{"compound": "bare W(110) versus amorphous Si3N4 with surface densities of 4.3 nm⁻² NH2 and 4.3 nm⁻² NH", "system": "initial uptake of HfCl4 after the inhibitor bis(dimethylamino)dimethylsilane (100 Pa; a layer with a one-molecule gap in each cell wherever it stays), precursor at 10 Pa", "method": "transition-state theory on r2SCAN+rVV10 (no better than guessing on published processes)", "remark": "this method missed its lab check on sticking probabilities; first steps on ideal surfaces, not a film's selectivity; one patch of a glass that a learned potential made; the slab has a lower form; this approach missed its lab check on selectivity; uptake on Si3N4 may be too high; uptake on W(110) may be too high", "log10 of the uptake rate on W(110) over that on Si3N4 (150 °C)": 0.0, "log10 of the uptake rate on W(110) over that on Si3N4 (250 °C)": 0.0, "log10 of the uptake rate on W(110) over that on Si3N4 (350 °C)": 0.0}